First-principles data

With GGA-PBEsol, we obtain for ZnNb$_2$Se$_6$ [P4$_2$/mnm] (under an applied pressure of 2 GPa) a calculated band gap of 0.00 eV.